According to r²SCAN + T-matrix, silver on the aluminum site in wurtzite aluminium nitride in P6₃mc (charge state +1, 3 unpaired electrons) (remark: not checked against measurements; the defect's scattering is probably a little low; a charged defect's resonance can depend on the cell's size; leaves out scattering by the defect's spin or reorientation) has a lowest resonant phonon-scattering frequency (sharp or broad, from the scattering phase shifts) of 3.3 THz.
According to rev-vdW-DF2//r²SCAN+rVV10, the removal of one surface atom as H2O(g) on initially bare (110)-oriented rutile GeO₂ after a surface uptake of 3.7 × 10¹⁴ HCl/cm² (simulation cell with a 1.07 nm² cross-section parallel to the surface) (remark: not checked against measurements; an upper bound; sensitive to the slab's thickness) has a removal energy (at the easiest site found, with any ligands taken from the surface) of 3.05 eV.
According to r²SCAN+rVV10, the reaction Si-N + HBr → Si-Br + H-N of one molecule with one Si-N bond in H-containing amorphous SiBCN (8 at.% H, simulated as Si₂₈B₂₄N₅₄C₈H₁₀) (at one 1.66 Å bond picked as typical, with the attacked Si bonded to 3 N and 1 C, and the leaving N to 1 B and 1 Si at an angle of 144° to the bond) (remark: this method missed its lab check on reaction energies; the glass is a bond-switching model; other bonds change too; this glass's gap and easiest reactions may be those of defects; the molecule splits at another bond first; the attacked bond doesn't fully break) has a reaction energy (from the free gas and the empty glass, negative if favourable) of 2.58 eV.
At the r²SCAN level, vanadium on the silicon site in pentatitanium trisilicide in P6₃/mcm (rich limits from the elemental reference phases or the onset of spontaneous vacancy formation, neglecting secondary compound phases) (remark: not checked against measurements) shows a solution energy (Ti-rich, V from bulk V) of 0.90 eV and a solution energy (Si-rich, V from bulk V) of 3.08 eV.
According to r²SCAN, germanium diffusing by the vacancy mechanism in iridium(IV) oxide in P4₂/mnm (substituting for Ir, as a complex with a vacant Ir site) has a Bader charge of Ge (in the lowest state) of 2.52 e, a magnetic moment of Ge (in the lowest state) of 0 μB, a relaxation volume (in the lowest state) of -7.1 Å³ and a shortest Ge-O distance (in the lowest state) of 1.90 Å.
At the r²SCAN level, Al substituted on the Co site in the B20 CoSi(001)/O-terminated low-quartz SiO₂(0001) coincidence interface (solute substitution for Co at a distance of 1.3 Å from the interface plane, one solute per 1.54 nm², 8:7 surface-cell coincidence, 0° rotation, strain on SiO₂ 2.9% and 1.8%) (remark: not checked against measurements; an idealized interface, with no sites tried inside the SiO2; the partner has distorted; r2SCAN probably overstates its magnetism; the host has moments that may be an artifact; the interface was relaxed in a higher electronic state) shows a segregation energy from a substitutional site in bulk CoSi (negative if bound) of -2.16 eV.
According to r²SCAN, silicon on the yttrium site neighboring aluminum on the yttrium site in C-type yttrium sesquioxide (charge -1, on the Y site with 6 O at 2.28 Å and the Y site with 6 O at 2.25 to 2.33 Å, atom: Al with 4 O at 1.79 to 1.88 Å, part of the defect) has a Bader charge of Al (ground state) of 2.47 e.
According to PBEsol with a finer k-mesh on r²SCAN+rVV10 geometries, a wurtzite-phase Ga₀.₆₇Sc₀.₃₃N (0001) layer between two grounded Zr-terminated ZrB₂ (0001) contacts (film of 8 cation planes, ordered alloy, rarer cation arranged in zigzag chains, ZrB₂ in the AlB₂ structure strained in-plane to the film, one polarization domain) (remark: the same calculation in HSE06 missed its lab check; an interface reacted; carriers spilled into the film in r2SCAN+rVV10, so barriers and fields reflect a pinned band edge, not the interface) has an electron barrier (interface that the polarization points away from) of -0.29 eV, an electron barrier (interface that the polarization points toward) of 1.31 eV, a hole barrier (interface that the polarization points away from) of 3.33 eV and a hole barrier (interface that the polarization points toward) of 1.73 eV.